Simulation summary

gaseous MnF (name: manganese monofluoride) was studied in binary-encounter-Bethe (BEB) theory on Hartree-Fock orbitals with an ωB97M-V threshold (remark: not checked against measurements; Hartree-Fock's electronic state may differ from DFT's), where its peak total electron-impact ionization cross section equals 4.42 Å² and its electron energy at the peak of the ionization cross section equals 92 eV. Within binary-encounter-Bethe (BEB) theory on Hartree-Fock orbitals with an ωB97M-V threshold, gaseous Si(NMe2)3(NEtMe) (name: tris(dimethylamino)(ethylmethylamino)silane) (remark: not checked against measurements) is found to have a peak total electron-impact ionization cross section of 36.0 Å² and an electron energy at the peak of the ionization cross section of 76 eV. Within binary-encounter-Bethe (BEB) theory on Hartree-Fock orbitals with an ωB97M-V threshold, gaseous Te(OEt)2 (name: diethoxotellurium) (remark: not checked against measurements) is found to have a peak total electron-impact ionization cross section of 18.0 Å² and an electron energy at the peak of the ionization cross section of 76 eV. gaseous Rh(SiH3)(CO)4 (name: tetracarbonyl(silyl)rhodium) was studied in binary-encounter-Bethe (BEB) theory on Hartree-Fock orbitals with an ωB97M-V threshold (remark: not checked against measurements; Hartree-Fock's electronic state may differ from DFT's), where its peak total electron-impact ionization cross section equals 18.8 Å² and its electron energy at the peak of the ionization cross section equals 88 eV. Within binary-encounter-Bethe (BEB) theory on Hartree-Fock orbitals with an ωB97M-V threshold, gaseous MoCl4(OiPr) (name: tetrachloro(isopropoxo)molybdenum) (remark: not checked against measurements; its ionization threshold is unsure; Hartree-Fock's electronic state may differ from DFT's) is found to have a peak total electron-impact ionization cross section of 24.4 Å² and an electron energy at the peak of the ionization cross section of 76 eV. gaseous YH2 (name: yttrium dihydride) was studied in binary-encounter-Bethe (BEB) theory on Hartree-Fock orbitals with an ωB97M-V threshold (remark: not checked against measurements; Hartree-Fock's electronic state may differ from DFT's), where its peak total electron-impact ionization cross section equals 6.99 Å² and its electron energy at the peak of the ionization cross section equals 47 eV. Within binary-encounter-Bethe (BEB) theory on Hartree-Fock orbitals with an ωB97M-V threshold, gaseous In(MeCp) (name: (methylcyclopentadienyl)indium) (remark: not checked against measurements) is found to have a peak total electron-impact ionization cross section of 18.1 Å² and an electron energy at the peak of the ionization cross section of 70 eV. Within binary-encounter-Bethe (BEB) theory on Hartree-Fock orbitals with an ωB97M-V threshold, gaseous AlMe2(NHMe) (name: dimethyl(methylamido)aluminium) (remark: not checked against measurements) is found to have a peak total electron-impact ionization cross section of 14.3 Å² and an electron energy at the peak of the ionization cross section of 71 eV. gaseous TeH(SiMe3) (name: hydrido(trimethylsilyl)tellurium) was studied in binary-encounter-Bethe (BEB) theory on Hartree-Fock orbitals with an ωB97M-V threshold (remark: not checked against measurements), where its peak total electron-impact ionization cross section equals 17.6 Å² and its electron energy at the peak of the ionization cross section equals 63 eV. gaseous [AlBr3]2 (name: aluminium tribromide dimer) was studied in binary-encounter-Bethe (BEB) theory on Hartree-Fock orbitals with an ωB97M-V threshold (remark: not checked against measurements), where its peak total electron-impact ionization cross section equals 26.8 Å² and its electron energy at the peak of the ionization cross section equals 62 eV. gaseous Rh(CO)(NO) (name: carbonyl(nitrosyl)rhodium) was studied in binary-encounter-Bethe (BEB) theory on Hartree-Fock orbitals with an ωB97M-V threshold (remark: not checked against measurements; its ionization threshold is unsure; Hartree-Fock's electronic state may differ from DFT's), where its peak total electron-impact ionization cross section equals 10.9 Å² and its electron energy at the peak of the ionization cross section equals 90 eV. Within binary-encounter-Bethe (BEB) theory on Hartree-Fock orbitals with an ωB97M-V threshold, gaseous AsOCl3 (name: trichlorooxoarsenic) (remark: not checked against measurements) is found to have a peak total electron-impact ionization cross section of 12.7 Å² and an electron energy at the peak of the ionization cross section of 78 eV. Within binary-encounter-Bethe (BEB) theory on Hartree-Fock orbitals with an ωB97M-V threshold, gaseous BrNO (name: nitrosyl bromide) (remark: not checked against measurements) is found to have a peak total electron-impact ionization cross section of 6.76 Å² and an electron energy at the peak of the ionization cross section of 74 eV. Within binary-encounter-Bethe (BEB) theory on Hartree-Fock orbitals with an ωB97M-V threshold, gaseous (COF)2 (name: oxalyl fluoride) is found to have a peak total electron-impact ionization cross section of 6.78 Å². Within binary-encounter-Bethe (BEB) theory on Hartree-Fock orbitals with an ωB97M-V threshold, gaseous Ti(tBu)Cl3 (name: (tert-butyl)trichlorotitanium) (remark: not checked against measurements; Hartree-Fock's electronic state may differ from DFT's) is found to have a peak total electron-impact ionization cross section of 22.0 Å² and an electron energy at the peak of the ionization cross section of 75 eV. Within binary-encounter-Bethe (BEB) theory on Hartree-Fock orbitals with an ωB97M-V threshold, gaseous SiH3(OEt) (name: ethoxysilane) (remark: not checked against measurements) is found to have a peak total electron-impact ionization cross section of 10.7 Å² and an electron energy at the peak of the ionization cross section of 76 eV. Within binary-encounter-Bethe (BEB) theory on Hartree-Fock orbitals with an ωB97M-V threshold, gaseous PtBr2(CO)2 (name: dibromodicarbonylplatinum) (remark: not checked against measurements; Hartree-Fock's electronic state may differ from DFT's) is found to have a peak total electron-impact ionization cross section of 17.7 Å² and an electron energy at the peak of the ionization cross section of 74 eV. Within binary-encounter-Bethe (BEB) theory on Hartree-Fock orbitals with an ωB97M-V threshold, gaseous RuCp2 (name: bis(cyclopentadienyl)ruthenium) (remark: not checked against measurements; Hartree-Fock's electronic state may differ from DFT's) is found to have a peak total electron-impact ionization cross section of 28.2 Å² and an electron energy at the peak of the ionization cross section of 72 eV. gaseous NBr2 (name: nitrogen dibromide) was studied in binary-encounter-Bethe (BEB) theory on Hartree-Fock orbitals with an ωB97M-V threshold (remark: not checked against measurements), where its peak total electron-impact ionization cross section equals 9.33 Å² and its electron energy at the peak of the ionization cross section equals 68 eV. gaseous Bi(SH)3 (name: tris(sulfanyl)bismuth) was studied in binary-encounter-Bethe (BEB) theory on Hartree-Fock orbitals with an ωB97M-V threshold (remark: not checked against measurements), where its peak total electron-impact ionization cross section equals 16.6 Å² and its electron energy at the peak of the ionization cross section equals 58 eV. gaseous La(NH2)2 (name: diamidolanthanum) was studied in binary-encounter-Bethe (BEB) theory on Hartree-Fock orbitals with an ωB97M-V threshold (remark: not checked against measurements; Hartree-Fock's electronic state may differ from DFT's), where its peak total electron-impact ionization cross section equals 12.1 Å² and its electron energy at the peak of the ionization cross section equals 60 eV. Within binary-encounter-Bethe (BEB) theory on Hartree-Fock orbitals with an ωB97M-V threshold, gaseous BiF2 (name: bismuth difluoride) (remark: not checked against measurements) is found to have a peak total electron-impact ionization cross section of 5.65 Å² and an electron energy at the peak of the ionization cross section of 90 eV. gaseous InMe2Cl (name: chlorodimethylindium) was studied in binary-encounter-Bethe (BEB) theory on Hartree-Fock orbitals with an ωB97M-V threshold (remark: not checked against measurements), where its peak total electron-impact ionization cross section equals 13.1 Å² and its electron energy at the peak of the ionization cross section equals 73 eV. gaseous TaO(OMe) (name: methoxooxotantalum) was studied in binary-encounter-Bethe (BEB) theory on Hartree-Fock orbitals with an ωB97M-V threshold (remark: not checked against measurements; Hartree-Fock's electronic state may differ from DFT's; spin-contaminated), where its peak total electron-impact ionization cross section equals 10.4 Å² and its electron energy at the peak of the ionization cross section equals 78 eV. Within binary-encounter-Bethe (BEB) theory on Hartree-Fock orbitals with an ωB97M-V threshold, gaseous MoCpCl(CO)3 (name: tricarbonylchloro(cyclopentadienyl)molybdenum) (remark: not checked against measurements; Hartree-Fock's electronic state may differ from DFT's) is found to have a peak total electron-impact ionization cross section of 25.5 Å² and an electron energy at the peak of the ionization cross section of 80 eV. Within binary-encounter-Bethe (BEB) theory on Hartree-Fock orbitals with an ωB97M-V threshold, gaseous Si(OH)3(OMe) (name: trihydroxy(methoxy)silane) (remark: not checked against measurements) is found to have a peak total electron-impact ionization cross section of 11.5 Å² and an electron energy at the peak of the ionization cross section of 92 eV. Within binary-encounter-Bethe (BEB) theory on Hartree-Fock orbitals with an ωB97M-V threshold, gaseous GaMe3 (name: trimethylgallium (TMGa)) (remark: not checked against measurements) is found to have a peak total electron-impact ionization cross section of 12.4 Å² and an electron energy at the peak of the ionization cross section of 72 eV. Within binary-encounter-Bethe (BEB) theory on Hartree-Fock orbitals with an ωB97M-V threshold, gaseous AlMe(OiPr) (name: isopropoxo(methyl)aluminium) (remark: not checked against measurements) is found to have a peak total electron-impact ionization cross section of 15.5 Å² and an electron energy at the peak of the ionization cross section of 72 eV. Within binary-encounter-Bethe (BEB) theory on Hartree-Fock orbitals with an ωB97M-V threshold, gaseous Ta(OH)2 (name: dihydroxotantalum) (remark: not checked against measurements; Hartree-Fock's electronic state may differ from DFT's; a ground state's spin is unsure) is found to have a peak total electron-impact ionization cross section of 8.96 Å² and an electron energy at the peak of the ionization cross section of 74 eV. Within binary-encounter-Bethe (BEB) theory on Hartree-Fock orbitals with an ωB97M-V threshold, gaseous SiCl3(SH) (name: trichloro(sulfanyl)silane) (remark: not checked against measurements) is found to have a peak total electron-impact ionization cross section of 14.9 Å² and an electron energy at the peak of the ionization cross section of 70 eV. gaseous BBr3(SMe2) (name: tribromo(dimethyl sulfide)boron) was studied in binary-encounter-Bethe (BEB) theory on Hartree-Fock orbitals with an ωB97M-V threshold (remark: not checked against measurements), where its peak total electron-impact ionization cross section equals 22.5 Å² and its electron energy at the peak of the ionization cross section equals 66 eV. Within binary-encounter-Bethe (BEB) theory on Hartree-Fock orbitals with an ωB97M-V threshold, gaseous RhOCl (name: chlorooxorhodium) (remark: not checked against measurements; its ionization threshold is unsure; Hartree-Fock's electronic state may differ from DFT's) is found to have a peak total electron-impact ionization cross section of 9.20 Å² and an electron energy at the peak of the ionization cross section of 82 eV.